When (001)-oriented anatase-phase TiO2 with HCl adsorbed on its previously bare surface at an areal density of 1.6 nm⁻² (1.28 nm² surface cell) is calculated with r²SCAN+rVV10 (remark: a rebuilt layer, which a real surface needn't reach; the starting surface has a lower form), the Q_Bader (mean, before modification) of surface Ti that ends up bonded to 1 added Cl is 2.29 e, the Q_Bader (mean, after modification) of surface Ti bonded to 1 added Cl is 2.26 e, the mean d(Ti–O) of intact back bonds, pre-modification, surface Ti receiving 1 added Cl is 1.884 Å and the mean bond distance from surface Ti carrying 1 added Cl to its back-bonded O neighbors, intact bonds, after modification is 1.909 Å.
We ran optB86b-vdW on a GaS multilayer of 3 layers with stacking sequence AbbA, BccB, CbbC (atomic planes listed from the bottom, A/B/C for anions and a/b/c for cations) (remark: not checked against measurements; this method probably binds layers somewhat too strongly) and found that its interlayer adhesion energy per interface is 19.17 meV/Å².
We ran rev-vdW-DF2 on the reaction COOH* → CO* + OH* on Al/Cu-terminated θ-CuAl2(101) (remark: not checked against measurements) and found that its reaction energy at infinite separation of the adsorbed species is -0.45 eV.
When random substitution of silicon by fluorine in NiSi2 (nickel disilicide) (Fm-3m, no. 225) (12.1 defects per 100 lattice sites, i.e. 18% of the Si sublattice, static lattice, directionally averaged) is calculated with PBEsol + Kubo-Greenwood (remark: the lattice partly rebuilt itself on relaxing; not fully relaxed), the ρ_res is 192 μΩ cm and the residual resistivity per unit defect concentration is 16 μΩ cm per % of sites.
When interfacial Pd in the Mo(110)/Ta-TaN(0001) coincidence interface (Ta-terminated TaN, WC structure type) (1 solute per 1.05 nm², 15:14 surface unit cell match, twist angle 0.4°, TaN strain 1.4% and -0.7%) is calculated with PBEsol (remark: the same calculation in r2SCAN missed its lab check; an idealized interface, with no sites tried inside the TaN), the change in Griffith work of interfacial separation per solute atom (Rice-Wang, negative if embrittling), solute on the TaN fracture surface is -1.05 eV.
We ran harmonic transition-state theory on r²SCAN+rVV10//rev-vdW-DF2 on the reaction HCOOH* → HCO* + OH* on Ru(0001) precovered with 2.9 PF3 per nm² (1.02 nm² cell) (remark: the same calculation in rev-vdW-DF2 missed its lab check on clean surfaces' barriers) and found that its log10 of the forward rate constant in s⁻¹ at 200 °C is 8.5, its log10 of the forward rate constant in s⁻¹ at 300 °C is 9.1, its log10 of the forward rate constant in s⁻¹ at 400 °C is 9.6 and its log10 of the reverse reaction rate per site in s⁻¹ at unit coverages and 300 °C is 4.4.
We ran r²SCAN+rVV10 on intralayer Al interstitial in free-standing monolayer 2H-MoSe2 (remark: the same atoms are lower as another defect; not checked against measurements) and found that its E^f[D^0] with fcc Al as the Al reservoir is 3.76 eV.
We ran HSE06 on a Si dangling bond (backed by two C and one N) with B substituted for the Si, near the interface of nitrided SiO2 on 4H-SiC(11-20) (0.7 Å deep in the 4H-SiC, measured from interface 2) (remark: one site in one model) and found that its net spin magnetic moment in charge state -1 is 1 μ_B, its distance from the B atom to its nearest bonded neighbor, N, in the -1 charge state is 1.566 Å, its IAO charge on the boron atom (q = -1) is 0.04 e and its highest Hirshfeld atomic spin density, on B, q = -1 is 0.28 μ_B.
We ran PBEsol on the band of the bend of OH bonded to Si (mixed with the motion of the slab's own bonds; Si-O stretch of OH bonded to Si; the 2nd highest in wavenumber of 3 such; one mode per cell) at the reacting site before the step O-H* + SiMe3(NEt2) → O-SiMe2(NEt2)* + CH4 on a-SiO2 with 4.1 surface OH sites per nm² (cell area 1.5 nm²) (remark: not checked against measurements; one small patch, and a learned potential made the glass; less sure, as it couples to atoms that were held; rough, from few k-points) and found that its total in-plane IR intensity per cell (both components added) is 190 km/mol.
When GaP (space group F-43m) doped with Be to 1.5×10²¹ cm⁻³ (6.25% substitution of Ga) (periodically repeated neutral dopants, lattice constants fixed at the undoped r2SCAN values) is calculated with r2SCAN (remark: not checked against measurements), the average relative change in lattice parameter for an unconstrained cell is -0.574 %, the linear lattice strain per unit dopant concentration is -3.72 Å³ and the calculated band gap change due to dopant-induced lattice strain alone is -0.029 eV.
When a V_N–H pair near the Si3N4/Al0.25Ga0.75N heterointerface on the polar faces (d = 1.2 Å into a-Si3N4 from the metal-polar (0001) Al0.25Ga0.75N interface (#1)) is calculated with TASK (remark: one site in one model; a metastable level in HSE06; the passivant doesn't stay bonded at the defect; its depth differs with its charge; the same calculation in HSE06 missed its lab check), the E(+2/+1) − EV, with EV of Al0.25Ga0.75N is 1.84 eV.
We ran PBEsol on r²SCAN+rVV10 geometries on the Ru/o-ZrO2/Ru stack in short circuit ((111)-oriented Pca2_1 film, (0001)-oriented metal) (6 cation planes thick, hcp Ru strained to fit the film, abrupt single-domain model, polarization counted from cubic fluorite, with 1/2 O added and 1/2 H added for each outermost cation at its top interface, at the top electrode) (remark: the same calculation in r2SCAN+rVV10 missed its lab check; includes any change in the interface's bonding) and found that its change in the interfacial barrier EC − EF on ferroelectric switching (P away from minus toward the electrode) is -0.31 eV.
We ran ωB97M-V/SMD//B3LYP-D4 on the aqueous cleavage of the Si-N bond of Si(OSiH3)(NH2)2-NHSiH3 (a cluster model of silicon oxynitride) by HF with HCl (3 further explicit waters, etchant at 1 mol/L, its parts already together, associative path) (remark: this method missed its lab check) and found that its Eel(INT3, adduct) − Eel(separated reactants) is -235.4 kJ mol⁻¹, its TS4 electronic energy relative to infinitely separated reactants (Si-N bond scission) is -193.6 kJ mol⁻¹ and its electronic energy of the post-reactive complex measured from the reactants at infinite separation is -216.2 kJ mol⁻¹.
We ran DD-RSH-CAM on substitutional Ir on the Bi site in rhombohedral bismuth triselenide (remark: this method missed its lab check) and found that its only stable charge state is 0.00 e.
We ran r²SCAN+rVV10//rev-vdW-DF2 on the reaction AlH(CH3)2* → Al(CH3)2* + H* on Al-terminated Al3Ta(110) precovered with 7.2 Br per nm² (1.4 nm² cell) (remark: the same calculation in rev-vdW-DF2 missed its lab check on clean surfaces' barriers; the surface itself rearranges; the layer rearranges into a lower form than its reference; the layer has a lower arrangement that the search missed; the barrier may be too high, as the path starts above the reactants' lowest state; the saddle has no imaginary mode on a rigid slab; counts from the reactant's rearranged layer; the top may be too high, as its layer is in a higher form than the reactant's; may include a further rebuilding of the surface) and found that its energy barrier for the surface reaction from the adsorbed initial state is 0.97 eV.
We ran PBEsol on HSE06 geometries on substitutional Co on the B site in BN (boron nitride) (F-43m, no. 216) (charge 0, spin 1, about Cs symmetry, nucleus: N with 3 B at 1.51 to 1.53 Å and 1 Co at 1.79 Å, 1.79 Å from the atom with the most spin) and found that its ¹⁴N isotropic hyperfine coupling constant is 2.53 MHz, its ¹⁴N anisotropic hyperfine constant b (A∥ = a + 2b) is 3.32 MHz, its ¹⁴N nuclear quadrupole coupling constant is -0.84 MHz and its N↑ − N↓ in the atom's Voronoi cell is 0.121 electrons.
We ran optB88-vdW//rev-vdW-DF2 on H2O* → OH* + H* on Rh(211) already carrying 7.5 × 10¹⁴ O adatoms/cm² (surface cell area 1.07 nm²) (remark: the same calculation in rev-vdW-DF2 missed its lab check on clean surfaces' barriers) and found that its energy barrier for the surface reaction from the adsorbed initial state is 1.16 eV, its reverse reaction barrier with respect to separately adsorbed products is 0.95 eV, its energy of the activated complex relative to the reactant in the gas phase is 0.61 eV and its ΔETS relative to the clean surface (gas-phase reference for both) is 0.57 eV.
We ran PBEsol on rescaled r²SCAN geometries on a free-standing 0.77 nm diameter [110] nanowire of Os2Al3 (I4/mmm) (15 atoms per repeat, as Al9Os6, 300 K, current along the wire) (remark: not checked against measurements) and found that its ballistic conductance Gb is 5.17 G₀, its ballistic electrical conductance divided by cross-section area is 0.859 ×10¹⁵ S/m², its bulk-normalized ballistic conductance per area is 1.48, its conductivity relative to bulk at the same constant relaxation time is 0.850 and its majority-spin fraction of the ballistic conductance is 48 %.
When a surface Cl atom (bonded to Ge, and to Zn of the adsorbate; 0.1 Å above the adsorbate-free surface's top heavy atom) beside reacted ZnEt2 (split into C2H5ClZn (with Cl from the slab, on Cl) and C2H5 (on Ge)) on Cl-terminated Si0.5Ge0.5(100)-(2×1) (one Cl per dimer atom) (adsorption density 0.82 nm⁻²) is calculated with PBEsol ΔSCF on r²SCAN+rVV10 geometries (remark: its lab check passed, but had no case like this; one random arrangement of the alloy; other products may be lower), the BE(Cl 2p3/2) relative to E_vac of the surface prior to adsorption (single-line experimental calibration) is 204.60 eV.
We ran PBEsol + transition-state theory with r²SCAN vibrations on a vacant Pd site at the Si-terminated (011) facet of PdSi (structure type MnP) (unreconstructed, termination with the lowest surface energy) (remark: the same calculation in r2SCAN missed its lab check on pure metals' adatoms; its lowest form is Si vacancy plus Si on Pd's site; a lower path may exist; this ideal face wouldn't be stable in equilibrium) and found that its log10 of the in-plane defect diffusivity perpendicular to [100] in cm²/s at 300 °C is -11.5, its decimal logarithm of the thickness-weighted surface mass diffusivity δD in cm³/s at 100 °C, across [100], in the stoichiometric crystal is -30.0, its decimal logarithm of the thickness-weighted surface mass diffusivity δD in cm³/s at 300 °C, across [100], in the stoichiometric crystal is -22.8 and its decimal logarithm of the thickness-weighted surface mass diffusivity δD in cm³/s at 400 °C, across [100], in the stoichiometric crystal is -20.9.
When BaTiO3 in the perovskite structure with 1 H_i and 1 Ti-site Sc per 8 f.u. (stress-free P1 cell, most stable ordering found, pseudocubic frame with a ≤ b ≤ c) is calculated with r²SCAN+rVV10 (remark: not checked against measurements), the unit cell parameter a is 4.000 Å, the length of lattice vector b is 4.035 Å, the cell length c is 4.078 Å, the volume per formula unit is 65.81 Å³, the average bond angle at the anions bridging octahedra is 172.9 ° and the largest departure of a unit-cell angle from 90° is 0.3 °.
We ran r²SCAN on HSE06 geometries on the O-Fe pair (O_N–Fe_Ga) in GaN (gallium(III) nitride) (charge +1, spin 5/2, about Cs symmetry, nucleus: N with 1 Fe at 1.94 Å and 3 Ga at 1.95 to 1.96 Å, 1.94 Å from the atom with the most spin, mean of 2 alike) and found that its ¹⁴N nuclear quadrupole coupling constant is -0.65 MHz and its N↑ − N↓ in the atom's Voronoi cell is 0.209 electrons.
We ran binary-encounter-Bethe (BEB) theory on G0W0 levels//ωB97X-D3(BJ) on gaseous SnCl3(NSi2H6) (name: trichloro(disilylamido)tin) (remark: not checked against measurements) and found that its electron energy E_max at peak ionization cross section is 66 eV.
When MoF6 adsorbed at the hydroxylated (111) facet of bixbyite-structured In2O3 bearing 3.4 bridging OH groups per nm² (coverage 0.56 per nm², reacted: split into MoOF5 (with O from the surface, on In) and F (on In), 1 Mo-F bond opened) is calculated with HSE06-D3//r²SCAN+rVV10 (remark: not checked against measurements; other products may be lower), the adsorption energy of the reacted state relative to the gas-phase molecule (negative if exothermic) is -3.31 eV.
We ran DLPNO-CCSD(T)/CBS//B3LYP-D4 plus ωB97M-V/SMD solvation with no outer waters on the aqueous equilibrium [TeO(C2H3O2)(OH)4]⁻ + C2H4O2 ⇌ [TeO(C2H3O2)2(OH)3]⁻ + H2O (ligand, in any protonation state: acetate) (remark: not checked against measurements, and ωB97M-V/SMD's mean absolute error on binding constants is 9.3 log units) and found that its log_10 K (25 °C) is -3.3.
When gaseous In(C5Me5)Me2 (name: dimethyl(pentamethylcyclopentadienyl)indium) is calculated with binary-encounter-Bethe (BEB) theory on G0W0 levels//ωB97X-D3(BJ) (remark: not checked against measurements), the total electron-impact ionization cross section Q_ion(8 eV) is 0.405 Å², the total electron-impact ionization cross section Q_ion(10 eV) is 1.62 Å², the total electron-impact ionization cross section Q_ion(12 eV) is 3.21 Å², the total electron-impact ionization cross section Q_ion(15 eV) is 7.27 Å², the total electron-impact ionization cross section Q_ion(20 eV) is 16.1 Å² and the total electron-impact ionization cross section Q_ion(30 eV) is 28.3 Å².
When O interstitial near the amorphous HfO2/amorphous InGa3Zn2O8 interface (0.4 Å into the amorphous InGa3Zn2O8 from interface 2, bonded to 1 Ga + 1 Hf + 1 O at charge 0, bonded to 1 Ga + 2 Hf + 1 Zn at charge -2) is calculated with HISS (remark: one site in one model; a metastable level in HSE06; the glass itself may hold the carrier; the same calculation in HSE06 missed its lab check), the E(0/-1) − EV, with EV of amorphous InGa3Zn2O8 is 2.91 eV.
We ran PBEsol on single-layer α-In2Se3-structured In2SSe2 with atomic planes Se/In/S/In/Se from the bottom up (in a form with sixfold metals and the middle anion off-centre, on the polar form's lattice) (remark: not checked against measurements) and found that its energy measured from that of the polar configuration is 55.13 meV per 5-atom cell.
When an O atom (bonded to 1 H at 0.97 Å and 2 Al at 1.78 to 2.04 Å; 0.0 Å from the defect's centre; 1.7 Å into the amorphous Al2O3 from the interface) at an O dangling bond (backed by one Al) (charge -1; 1.7 Å into the amorphous Al2O3 from the interface) in a stack of a-Al2O3/ML-WSe2 is calculated with HSE06 on HSE06+D3(BJ) geometries (remark: one small model of the interface; includes a wider rearrangement of the stack; a bond of the stack has broken; the defect has rebonded away from its first site), the ground-state O partial charge from intrinsic atomic orbitals is -0.80 e.
We ran PBEsol on monoclinic (P21/c) HfO2 with Sc on 3.12% of the cation sites and V on 3.12% of the cation sites (stress-free, one quasi-random Hf30ScVO64 cell) (remark: not checked against measurements) and found that its short lattice constant of the pseudocubic cell is 5.085 Å, its intermediate axis length of the pseudocubic unit cell is 5.164 Å and its longest cell edge in the pseudocubic setting is 5.265 Å.
We ran rev-vdW-DF2 on r²SCAN+rVV10 geometries on the reaction Si-H + H2S → Si-SH + H2 of one molecule with one Si-H bond in a-SiC:H (42 at.% H, Si40C44H60) (minimum over the sampled bonds of this type) (remark: barely checked against measurements; the glass is a bond-switching model; probably about 0.2 eV too low, to judge by coupled cluster on molecules) and found that its E(TS) − E(free molecule) − E(empty glass) is 1.41 eV.
When a Hf atom (in a molecule with no bond to the surface; bonded to 4 N) of intact adsorbed Hf(NEt2)4 on (0001)-oriented β-Si3N4 with surface concentrations of 6.0 × 10¹⁴ NH2/cm² and 6.0 × 10¹⁴ NH/cm² (adsorption density 0.67 nm⁻²) is calculated with r²SCAN ΔSCF on r²SCAN+rVV10 geometries (remark: not checked against measurements; less sure for a transition metal in a compound), the core-level Hf 4f7/2 binding-energy shift (relative to Hf bonded to 4 N in gaseous Hf(NEt2)4) is -0.58 eV, the initial-state part of the Hf 4f7/2 shift (relative to Hf bonded to 4 N in gaseous Hf(NEt2)4) is 0.11 eV and the final-state (screening) part of the Hf 4f7/2 shift (relative to Hf bonded to 4 N in gaseous Hf(NEt2)4) is -0.69 eV.